Simulation summary

Compound & Case & Method & Remark & Result \\
\hline
beta-Si$_3$N$_4$ & Mg$_{Si}$, charge -1, spin 1/2, about Cs symmetry & r2SCAN on HSE06 geometries & - & net spin on all the Mg atoms 0.00 electrons; net spin on all the N atoms 1.00 electrons; net spin on all the Si atoms 0.00 electrons \\
Ga-doped wurtzite Al$_{0.67}$Sc$_{0.33}$N with Ga on 25% of cation sites & stress-free, one quasi-random Al20Sc16Ga12N48 cell & r²SCAN & the same calculation in HSE06 missed its lab check & calculated band gap (counting any defect levels) 3.72 eV \\
CH$_4$/graphene (one molecule, free-standing sheet, one C6 ring missing, 6 rim C replaced by N) & at the transition state for passing through & r2SCAN+rVV10 & the molecule can also react with the sheet & harmonic wavenumber of the guest with the sheet held still (13th highest mode) 192 cm-1; harmonic wavenumber of the guest with the sheet held still (14th highest mode) 106 cm-1; imaginary wavenumber along the path with the sheet held still 173 cm-1 \\
a-InGaZnO$_4$ at a low density of 5.53 g/cm³ & O atom (bonded to 2 Ga and 1 Zn; 3.85 Å from the defect) at an O vacancy (charge 0; the missing O was bonded to 1 In, 1 Ga and 2 Zn; nearest metals In at 1.9 Å, Zn at 2.0 Å, Zn at 2.2 Å, Ga at 2.3 Å and Zn at 3.6 Å) & r²SCAN & not checked against measurements; a learned potential made the glass; with the core hole its sign may differ & initial-state O 1s binding-energy shift (relative to its element's mean in the defect-free film) -0.24 eV; initial-state O 1s binding-energy shift (relative to the same atom without the defect) -0.06 eV \\
gas-phase dissociative electron attachment e⁻ + TaCl4(NMe2) → TaCl4 + NMe2⁻ & - & ωB97M-V//ωB97X-D3(BJ) & not checked against measurements & thermochemical threshold energy at 0 K 2.68 eV \\
TiSi$_2$ (Strukturbericht C54), (113) twin boundary, Cl on Si site & substituting for Si 1.8 Å from the boundary plane, one solute atom per 0.72 nm², with a the shortest axis and c the longest & r²SCAN & not checked against measurements & segregation energy from a substitutional site in bulk TiSi2 (negative if bound) -0.37 eV \\
MeCHO adsorbed on hydroxylated anatase TiO2(001), with 4.7 terminal OH per nm² & coverage 0.78 per nm², reacted: C2H5O2 (with OH from the surface, on Ti) & RPBE-D3//r2SCAN+rVV10 & not checked against measurements; the real surface's reconstruction is left out; other products may be lower & reactive adsorption energy from the gas (negative if exothermic) -0.58 eV \\
SiHMe3 adsorbed on amorphous SiO2 with 4.1 Si-CH3 per nm² & coverage 0.69 per nm², intact & r2SCAN+rVV10 & one small patch, and a learned potential made the glass & net Bader charge on the adsorbate 0.02 e; vacuum level shift on adsorption 0.03 eV \\
m-HfO$_2$ & (Si$_{Hf}$ + N$_{i}$) complex, charge +3, C1 symmetry, atom: the defect's Si, with 4 O and 1 N as neighbours & r²SCAN & - & on-site force constant (stiffest axis, with all other atoms held) 40.3 eV/Å²; on-site force constant (middle axis, with all other atoms held) 28.4 eV/Å²; on-site force constant (softest axis, with all other atoms held) 25.4 eV/Å² \\
W(110) (clean surface) & pentakis(dimethylamido)tantalum adsorbed on a full inhibitor layer of acetic acid (bound by AcOH → C2H3O2* + ½ H2; 7.4 per nm²), less one molecule per cell,, 1.48 nm² cell & r2SCAN+rVV10 & not checked against measurements & molecular adsorption energy (negative if bound) -0.61 eV \\
a shorted capacitor of wurtzite Al0.67Sc0.33N (0001) between Pt(111) electrodes & 8 cation planes thick, ordered alloy with zigzag chains of the rarer cation, at +2% biaxial strain, fcc Pt strained to fit the film, abrupt single-domain model, at the interface that the polarization points toward & r2SCAN+rVV10 & not checked against measurements & distance from the film's outermost cations to the electrode's first plane 2.33 Å; buckling of the electrode's first plane 0.30 Å; Bader charge of the nearer half of the electrode -4.91 e/nm²; mean Bader charge of the film's outermost N -2.15 e; greatest height of the film's N beyond its outermost cations -0.33 Å \\
SiH2(NEt2)2 adsorbed on Si(100)-(2×1), with one H on each dimer atom & coverage 0.42 per nm², intact & ωB97M-V//r2SCAN+rVV10 & not checked against measurements & adsorption energy (negative if bound) -0.75 eV \\